Computed values

crystal	symmetry	system	theory	result
orthorhombic MgBaS2	Pmmn, no. 59	at 600 K	r²SCAN+rVV10	phononic part of the thermal conductivity for heat flow along the crystallographic a axis 1.6 W/(m·K); b-axis lattice thermal conductivity 2.6 W/(m·K); lattice thermal conductivity along [001] 1.4 W/(m·K)
monoclinic Cd2Ge2AsP3	C2, no. 5	positive charge carriers (holes)	HSE06 with spin–orbit coupling	Seebeck coefficient (1e+18 cm⁻³ doping, 600 K) 535 uV/K; Seebeck coefficient (1e+19 cm⁻³ doping, 600 K) 345 uV/K; Seebeck coefficient (1e+20 cm⁻³ doping, 600 K) 191 uV/K; Seebeck coefficient (1e+21 cm⁻³ doping, 600 K) 87 uV/K